First-principles data

Within DFT (PBEsol), Al1 B4 Mo1 (Immm) is found to have a compression modulus of 255 GPa.
Se1 Zr1 (P4/nmm) (at the lattice parameters of ZrS) was studied in DFT (PBEsol), where its lowest q = 0 optical phonon frequency ν$_{opt}$ (minus sign if imaginary) equals -53.78 1/cm.